| crystal | case | functional | remark | result |
|---|---|---|---|---|
| m-hafnium(IV) oxide | interstitial N paired with a Ti atom occupying a Hf lattice site, charge +2, spin 1/2, about C1 symmetry, nucleus: Hf with 7 O at 2.06 to 2.28 Å and 1 N at 2.43 Å, 2.43 Å from the atom with the most spin | DD-PBE0 on HSE06 geometries | the isotropic part lacks core polarization | isotropic component of the ¹⁷⁷Hf hyperfine tensor -7.27 MHz; dipolar ¹⁷⁷Hf hyperfine coupling constant T (A∥ = a_iso + 2T) -0.57 MHz |
| (101) face of alpha-cristobalite SiO2 with 2.4 O-bound trimethylsilyl groups and 2.4 OH groups per square nanometre | C atom (in a molecule with no bond to the surface; bonded to H and 2 C; one of 5 alike) of intact adsorbed benzaldehyde, coverage 0.61 per nm² | PBEsol ΔSCF on r2SCAN+rVV10 geometries | not checked against measurements; one of several forms of this termination; at best metastable, as a reacted form is lower | core-level C 1s binding-energy shift (relative to C bonded to H and 2 C in gaseous benzaldehyde, a mean over 5 such atoms) -0.53 eV |